gaseous RhCp(C2Me2)(CO)⁺, cation of: (2-butyne)(carbonyl)(cyclopentadienyl)rhodium by ωB97M-V//ωB97X-D3(BJ) -> spin multiplicity of the ground state 2